## Fe3GaO6 (space group Ima2)
r2SCAN+U results
shear modulus: 72 GPa
Young's modulus: 189 GPa

## Co6Pt2C (space group Fm-3m)
r²SCAN results
shear modulus: 111 GPa
Young's modulus: 287 GPa

## LiTiVC14S4 (space group P1)
r²SCAN results
shear modulus: 63 GPa
Young's modulus: 153 GPa

## CaFe2O4-type BaGd2O4
r²SCAN results
shear modulus: 57 GPa
Young's modulus: 148 GPa

## Na2HgSn (space group Cmcm)
r²SCAN results
shear modulus: 13 GPa
Young's modulus: 32 GPa

## CaAgAs (space group Pnma)
r2SCAN+rVV10 results
shear modulus: 41 GPa
Young's modulus: 102 GPa

## CuMg2AlTe4 (space group I-42m)
r2SCAN+rVV10 results
shear modulus: 18 GPa
Young's modulus: 47 GPa

## Mn2HgGa (space group P4/mmm)
r²SCAN results
shear modulus: 39 GPa
Young's modulus: 102 GPa

## Sc3PbB (space group Pm-3m)
r²SCAN results
shear modulus: 72.2 GPa
Young's modulus: 168 GPa

## Lu2BeO4 (space group I4/mmm)
r²SCAN results
shear modulus: 132.4 GPa
Young's modulus: 329 GPa

## BiSb (space group C2/m)
r2SCAN+D4 results
shear modulus: 12 GPa
Young's modulus: 30 GPa

## Y2Mn2CoGa (space group C2/m)
r²SCAN results
shear modulus: 43 GPa
Young's modulus: 108 GPa

## Zr3NS4O17F5 (space group P1)
r²SCAN results
shear modulus: 12 GPa
Young's modulus: 31 GPa

## TaVO4F2 (space group P1)
r²SCAN results
shear modulus: 18 GPa
Young's modulus: 42 GPa

## ReBr2Cl2 (space group Fdd2)
r2SCAN+rVV10 results
shear modulus: 15 GPa
Young's modulus: 39 GPa

## ZrIr2Pt (space group P4/mmm)
r²SCAN results
shear modulus: 164 GPa
Young's modulus: 411 GPa

## CaThAu2Sn2 (space group P-4m2)
r²SCAN results
shear modulus: 34 GPa
Young's modulus: 90 GPa

## TiWC2 (space group P63/mmc)
r²SCAN results
shear modulus: 232.6 GPa
Young's modulus: 566 GPa

## BaFe12O19 (space group P63/mmc)
r2SCAN+U results
shear modulus: 81 GPa
Young's modulus: 212 GPa
measured: Young's modulus 152 GPa (298 K, isotropic material)

## MnTiN (space group P4/nmm)
r²SCAN results
shear modulus: 102 GPa
Young's modulus: 249 GPa

## BaBe2(BO3)F3 (space group P6322)
r2SCAN+rVV10 results
shear modulus: 46 GPa
Young's modulus: 117 GPa

## LiAg2F6 (space group Pc)
r²SCAN results
shear modulus: 18 GPa
Young's modulus: 50 GPa

## K2Pb2O3 (space group I213)
r2SCAN+rVV10 results
shear modulus: 17 GPa
Young's modulus: 43 GPa

## Nb11B2N5 (space group Pmn21)
PBEsol results
shear modulus: 141.6 GPa
Young's modulus: 362 GPa